Calculations on ordered Mg0.75Zn0.25O (C2/m) (-3.6% biaxial strain in the (001) plane) with DFT (PBEsol) yield a strain-induced change in total energy of 29.46 meV per atom and an average of the two in-plane principal stresses (tension taken as positive) of -14.57 GPa. With PET-OMat-S+D3(BJ) (machine-learned potential), we obtain for ordered RuGe0.75Si0.25 (R3) (-2% biaxial strain in the (0001) plane) a strain-induced change in total energy of 13.77 meV per atom and an average of the two in-plane principal stresses (tension taken as positive) of -8.101 GPa. With DFT (PBEsol), we obtain for Si2N2O (Cmc21) (+2.4% biaxial strain in the (001) plane) (remark: doubtful) a strain-induced change in total energy of 14.78 meV per atom. With PET-OMAD-S+D3(BJ) (machine-learned potential), we obtain for W2Mo2S7Se (Pm) (-2.4% biaxial strain in the (001) plane) a strain-induced change in total energy of 19.07 meV per atom and an average of the two in-plane principal stresses (tension taken as positive) of -7.927 GPa. Calculations on A15 Nb3Al (Pm-3n) (-0.5% biaxial strain in the (110) plane) with PET-OMat-S (machine-learned potential) yield a strain-induced change in total energy of 0.394 meV per atom and an average of the two in-plane principal stresses (tension taken as positive) of -0.765 GPa. Calculations on ordered WGe0.6Si1.4 (Fmm2) (+1.5% biaxial strain in the (001) plane) with MACE-MPA-0 (machine-learned potential) yield a strain-induced change in total energy of 10.77 meV per atom and an average of the two in-plane principal stresses (tension taken as positive) of 7.951 GPa. Calculations on SrMg2CO (P3m1) (-2.4% biaxial strain in the (10-10) plane) with PBEsol+D3(BJ) yield a strain-induced change in total energy of 9.258 meV per atom and an average of the two in-plane principal stresses (tension taken as positive) of -4.198 GPa. Calculations on Mo4SSe6Te (Pm) (+4.5% uniaxial strain along [010]) with GFN1-xTB (tight binding) (remark: doubtful: it relaxed to a cell whose proportions differ from the given one's by over 8%) yield a strain-induced change in total energy of 13.41 meV per atom and a tension-positive uniaxial stress of 4.571 GPa. Calculations on chalcopyrite CuInSe2 (I-42d) (+2.25% uniaxial strain along [110]) with PBEsol+D3(BJ) yield a strain-induced change in total energy of 2.103 meV per atom and a tension-positive uniaxial stress of 1.363 GPa. With PET-OMat-S (machine-learned potential), we obtain for hexagonal NiSb (+1.5% biaxial strain in the (0001) plane, other dimensions held) a strain-induced change in total energy of 5.688 meV per atom and an average of the two in-plane principal stresses (tension taken as positive) of 3.346 GPa. Calculations on Pd2Au2In3Sn (Amm2) (+2.4% uniaxial strain along [001], other dimensions held) with DFT (PBEsol) (remark: doubtful) yield a strain-induced change in total energy of 5.302 meV per atom. Calculations on In6GaAlN8 (Pm) (-0.5% biaxial strain in the (001) plane) with DFT (PBE) yield a strain-induced change in total energy of 0.655 meV per atom and an average of the two in-plane principal stresses (tension taken as positive) of -1.288 GPa. Calculations on zircon-type ScPO4 (I41/amd) (-0.75% uniaxial strain along [110]) with PET-OMat-S (machine-learned potential) yield a strain-induced change in total energy of 0.200 meV per atom and a tension-positive uniaxial stress of -0.800 GPa. With SevenNet-0 (machine-learned potential), we obtain for Ca2PbF6 (P-3m1) (+1% biaxial strain in the (11-20) plane, other dimensions held) a strain-induced change in total energy of 1.461 meV per atom and an average of the two in-plane principal stresses (tension taken as positive) of 1.497 GPa. With MACE-MPA-0 (machine-learned potential), we obtain for ScMn5Sn2C2 (I4/mmm) (+1.5% biaxial strain in the (110) plane, other dimensions held) a strain-induced change in total energy of 4.184 meV per atom and an average of the two in-plane principal stresses (tension taken as positive) of 3.251 GPa. With rigid-ion Morse (force field), we obtain for TiSiO4 (C2) (+1% biaxial strain in the (100) plane) a strain-induced change in total energy of 0.284 meV per atom and an average of the two in-plane principal stresses (tension taken as positive) of 0.256 GPa. With DFT (PBE), we obtain for ZrO2 (P42/nmc) (+3% biaxial strain in the (001) plane) a strain-induced change in total energy of 31.56 meV per atom and an average of the two in-plane principal stresses (tension taken as positive) of 14.29 GPa. Calculations on Pb2NbZrO6 (Fm-3m) (+0.5% uniaxial strain along [110]) with PET-OMAD-S (machine-learned potential) yield a strain-induced change in total energy of 0.127 meV per atom and a tension-positive uniaxial stress of 0.570 GPa. With MACE-MPA-0+D3(BJ) (machine-learned potential), we obtain for InGaPSb (P3m1) (-1.2% biaxial strain in the (0001) plane) a strain-induced change in total energy of 3.001 meV per atom and an average of the two in-plane principal stresses (tension taken as positive) of -1.502 GPa. With GFN1-xTB (tight binding), we obtain for alpha-Si3N4 (P31c) (+1.5% biaxial strain in the (0001) plane, other dimensions held) a strain-induced change in total energy of 6.821 meV per atom and an average of the two in-plane principal stresses (tension taken as positive) of 6.214 GPa. Calculations on ordered Cd0.5Zn0.5Te (Cm) (-3% biaxial strain in the (001) plane) with r2SCAN meta-GGA (remark: doubtful) yield a strain-induced change in total energy of 12.81 meV per atom. With DFT (PBE), we obtain for Sn3SiC4 (P-43m) (+2.4% biaxial strain in the (001) plane) a strain-induced change in total energy of 12.41 meV per atom and an average of the two in-plane principal stresses (tension taken as positive) of 5.448 GPa. With SevenNet-l3i5 (machine-learned potential), we obtain for In4SbBi3 (Amm2) (+1.6% uniaxial strain along [010], other dimensions held) a strain-induced change in total energy of 0.987 meV per atom and a tension-positive uniaxial stress of 0.625 GPa. Calculations on MnZn4S5 (P3m1) (-2.4% biaxial strain in the (11-20) plane) with MACE-MPA-0+D3(BJ) (machine-learned potential) yield a strain-induced change in total energy of 7.703 meV per atom and an average of the two in-plane principal stresses (tension taken as positive) of -2.516 GPa. With DFT (PBEsol), we obtain for MnP-type NiSi (Pnma) (+1.6% biaxial strain in the (001) plane) a strain-induced change in total energy of 5.393 meV per atom and an average of the two in-plane principal stresses (tension taken as positive) of 4.555 GPa. With PET-MAD-S 1.6+D3(BJ) (machine-learned potential), we obtain for a sheet of HfZrN2Br2 (+3% uniaxial strain in its plane, at right angles to a shortest lattice vector) a strain-induced change in total energy of 6.501 meV per atom and a uniaxial membrane stress (negative in compression) of 3.662 N/m. With rSCAN, we obtain for B2NAs (P-4m2) (-1% biaxial strain in the (110) plane) a strain-induced change in total energy of 3.086 meV per atom and an average of the two in-plane principal stresses (tension taken as positive) of -5.014 GPa. Calculations on IrPt3Si4 (Pm) (+2.4% biaxial strain in the (010) plane) with PET-MAD-S 1.6 (machine-learned potential) yield a strain-induced change in total energy of 14.47 meV per atom and an average of the two in-plane principal stresses (tension taken as positive) of 6.279 GPa. With DFT (PBE), we obtain for RbCaBr2I (Pmma) (-1.2% uniaxial strain along [001]) a strain-induced change in total energy of 0.388 meV per atom and a tension-positive uniaxial stress of -0.237 GPa. Calculations on ordered Hg0.5Zn0.5Te (R3m) (+1.2% biaxial strain in the (11-20) plane) with Stillinger-Weber (force field) yield a strain-induced change in total energy of 2.016 meV per atom and an average of the two in-plane principal stresses (tension taken as positive) of 0.875 GPa. With CHGNet 0.3.0 (machine-learned potential), we obtain for ordered In0.5Ga0.5Sb (P3m1) (+1% biaxial strain in the (0001) plane) a strain-induced change in total energy of 0.617 meV per atom and an average of the two in-plane principal stresses (tension taken as positive) of 0.322 GPa. With DFT (PBE), we obtain for cubic BaSnO3 (Pm-3m) (-1.5% biaxial strain in the (111) plane) a strain-induced change in total energy of 6.535 meV per atom and an average of the two in-plane principal stresses (tension taken as positive) of -4.585 GPa.